## gas-phase ion-pair formation e⁻ + ZnMe(OPh) → Zn(OPh)⁻ + CH3⁺ + e⁻
ωB97M-V//ωB97X-D3(BJ) results
remark: not checked against measurements
thermochemical threshold energy at 0 K: 10.72 eV

## electron-impact dissociative attachment of SF5Cl gas forming SF4Cl and F⁻
B2GP-PLYP-D3(BJ)//ωB97X-D3(BJ) results
remark: not checked against measurements
thermochemical threshold energy at 0 K: 0.45 eV

## the gas-phase dissociative ionization e⁻ + GeH2MeCl → GeHMeCl⁺ + H + 2 e⁻
r2SCAN-D4//ωB97X-D3(BJ) results
remark: not checked against measurements
thermochemical threshold energy at 0 K: 10.89 eV

## gas-phase dissociative electron attachment e⁻ + MoO2Cl2(OMe2) → MoO2Cl2⁻ + Me2O
ωB97M-V//ωB97X-D3(BJ) results
remark: not checked against measurements
thermochemical threshold energy at 0 K: -2.30 eV

## gas-phase dissociative electron attachment e⁻ + SbH2(SMe) → SbH(SMe)⁻ + H
PBE0-D3(BJ)//ωB97X-D3(BJ) results
remark: not checked against measurements
thermochemical threshold energy at 0 K: 1.12 eV

## gas-phase ion-pair process e⁻ + Co(CO)(NO)(PF3) → Co(CO)(PF3)⁺ + NO⁻ + e⁻
B2GP-PLYP-D3(BJ)//ωB97X-D3(BJ) results
remark: not checked against measurements
thermochemical threshold energy at 0 K: 8.28 eV

## gas-phase dissociative electron attachment e⁻ + AlMeI → AlI⁻ + CH3
CCSD(T)//ωB97X-D3(BJ) results
remark: not checked against measurements
thermochemical threshold energy at 0 K: 0.99 eV

## gas-phase electron-impact dissociative ionization e + CoCl2(NH2) → CoCl(NH2)⁺ + Cl + 2e
CCSD(T)//ωB97X-D3(BJ) results
remark: not checked against measurements; a ground state's spin is unsure
thermochemical threshold energy at 0 K: 11.54 eV

## dissociative electron attachment to gas-phase GeH(NH2)2 forming NH2⁻ and GeH(NH2)
ωB97M-V//ωB97X-D3(BJ) results
remark: not checked against measurements
thermochemical threshold energy at 0 K: 1.12 eV

## the gas-phase dissociative electron attachment e⁻ + GeF(OH) → GeF + OH⁻
r2SCAN-D4//ωB97X-D3(BJ) results
remark: not checked against measurements
thermochemical threshold energy at 0 K: 2.94 eV

## gas-phase ion-pair dissociation e⁻ + POF2 → POF⁺ + F⁻ + e⁻
r2SCAN-D4//ωB97X-D3(BJ) results
remark: not checked against measurements
thermochemical threshold energy at 0 K: 11.87 eV

## gas-phase dissociative electron attachment e⁻ + CoMe(CO)2 → Co(CO)2⁻ + CH3
B2GP-PLYP-D3(BJ)//ωB97X-D3(BJ) results
remark: not checked against measurements; a ground state's spin is unsure
thermochemical threshold energy at 0 K: 1.39 eV

## the gas-phase dissociative electron attachment e⁻ + MoO(NH2) → Mo(NH2)⁻ + O
r2SCAN-D4//ωB97X-D3(BJ) results
remark: not checked against measurements
thermochemical threshold energy at 0 K: 6.23 eV

## gas-phase reaction e + InI3 → InI2 + I⁺ + 2e
CCSD(T)//ωB97X-D3(BJ) results
remark: not checked against measurements
thermochemical threshold energy at 0 K: 12.78 eV

## gas-phase dissociative ionization e⁻ + SnMe(CF3) → SnMe⁺ + CF3 + 2 e⁻
PBE0-D3(BJ)//ωB97X-D3(BJ) results
remark: not checked against measurements
thermochemical threshold energy at 0 K: 9.11 eV

## gas-phase electron-impact dissociative ionization e + HOCH2CH2OH → HOCHCH2OH⁺ + H + 2e, parent molecule: ethylene glycol
B2GP-PLYP-D3(BJ)//ωB97X-D3(BJ) results
remark: this method's mean absolute error is over its lab check's limit
thermochemical threshold energy at 0 K: 10.53 eV

## gas-phase reaction e + TiCl3(OCH2CF3) → TiCl2(OCH2CF3) + Cl⁺ + 2e
r2SCAN-D4//ωB97X-D3(BJ) results
remark: not checked against measurements
thermochemical threshold energy at 0 K: 17.27 eV

## gas-phase DEA reaction SnHI2 + e⁻ → SnHI⁻ + I
B2GP-PLYP-D3(BJ)//ωB97X-D3(BJ) results
remark: not checked against measurements
thermochemical threshold energy at 0 K: -0.15 eV

## the gas-phase dissociative ionization e⁻ + CH2 → CH + H⁺ + 2 e⁻
ωB97M-V//ωB97X-D3(BJ) results
remark: not checked against measurements
thermochemical threshold energy at 0 K: 17.75 eV

## MnO⁻ formation through loss of neutral OH in DEA to gaseous MnO(OH)
PBE0-D3(BJ)//ωB97X-D3(BJ) results
remark: not checked against measurements
thermochemical threshold energy at 0 K: 2.38 eV

## gas-phase negative-ion formation process GaBr + e⁻ → Br + Ga⁻
PBE0-D3(BJ)//ωB97X-D3(BJ) results
remark: not checked against measurements; an atom's spin-orbit lowering may be too small
thermochemical threshold energy at 0 K: 3.84 eV

## Pt(CO)3⁻ formation through loss of neutral PH3 in DEA to gaseous Pt(CO)3(PH3)
r2SCAN-D4//ωB97X-D3(BJ) results
remark: not checked against measurements
thermochemical threshold energy at 0 K: -0.88 eV

## the gas-phase dissociative electron attachment e⁻ + V(OH)2 → V(OH)⁻ + OH
CCSD(T)//ωB97X-D3(BJ) results
remark: not checked against measurements
thermochemical threshold energy at 0 K: 4.56 eV

## formation of the NH3⁺ fragment ion via e⁻ + Hf(NH3) → Hf + NH3⁺ + 2e⁻ in the gas phase
CCSD(T)//ωB97X-D3(BJ) results
remark: not checked against measurements; an atom's spin-orbit lowering may be too small
thermochemical threshold energy at 0 K: 10.71 eV